[r2SCAN+SOC] CuSn4 (P4/nbm): volume = 24.2 Å³/atom
[r2SCAN] (100) HfNi2Si2 surface (P4/nmm), film thickness 5.5 Å: surface energy = 2.22 J/m2